PET-OMAD-S (machine-learned potential) predicts that stannite Cu₂CdGeTe₄ ((001)-plane biaxial strain: -1.2%) has a strain energy of 1.354 meV atom⁻¹ and a half-trace of the in-plane stress tensor (compression negative) of -0.651 GPa. PET-OMat-S (machine-learned potential) predicts that PrCuO3 (R-3c) (+1.12% shear strain between [11-20] and [0001]) has a strain energy of 0.304 meV atom⁻¹ and a shear stress component of 0.790 GPa. PET-OMat-S (machine-learned potential) gives V₅Se₂S₂ (C2/m) (+3.6% (001) biaxial strain, out-of-plane dimension fixed) a strain energy of 27.55 meV atom⁻¹ and a half-trace of the in-plane stress tensor (compression negative) of 7.735 GPa. PBEsol gives CdZnS₂ (P4̄m2) ((110)-plane biaxial strain: -1.6%) a strain energy of 2.704 meV atom⁻¹ and a half-trace of the in-plane stress tensor (compression negative) of -1.146 GPa. SevenNet-0+D3(BJ) (machine-learned potential) predicts that SnGeSSe₃ (P3m1) ((0001)-plane biaxial strain: +1.6%) has a strain energy of 3.963 meV atom⁻¹ and a half-trace of the in-plane stress tensor (compression negative) of 1.674 GPa. PET-OMat-S+D3(BJ) (machine-learned potential) gives C₅H₁₃N₃O₃ (P1̄) ((001)-plane biaxial strain: +2%) a strain energy of 1.092 meV atom⁻¹ and a half-trace of the in-plane stress tensor (compression negative) of 0.830 GPa. PET-OMat-S (machine-learned potential) predicts that cubic perovskite SrFeO₃ ((001)-plane biaxial strain: -1%) has a strain energy of 2.081 meV atom⁻¹ and a half-trace of the in-plane stress tensor (compression negative) of -2.818 GPa. PET-OMAD-S (machine-learned potential) gives HfTa4C3N (Cm) (-0.5% uniaxial strain along [100]) a strain energy of 0.295 meV atom⁻¹ and a uniaxial normal stress (compression negative) of -1.630 GPa. PET-OMat-S (machine-learned potential) predicts that PbBPO5 (P3121) (+1.2% biaxial strain in the (10-10) plane) has a strain energy of 1.919 meV atom⁻¹ and a half-trace of the in-plane stress tensor (compression negative) of 2.057 GPa. r²SCAN predicts that Sc₂Cu₂Al₂InSn (Cmmm) ((100)-plane biaxial strain: +2.25%) (remark: doubtful) has a strain energy of 8.414 meV atom⁻¹. PET-OMAD-S (machine-learned potential) gives HfZr7 (Immm) (+1.2% biaxial strain in the (100) plane) a strain energy of 3.376 meV atom⁻¹ and a half-trace of the in-plane stress tensor (compression negative) of 1.992 GPa. PBEsol predicts that Zr₈Co₂N (C2/m) (uniaxial strain ε = -2.4% along [010]) has a strain energy of 5.251 meV atom⁻¹ and a uniaxial normal stress (compression negative) of -3.933 GPa.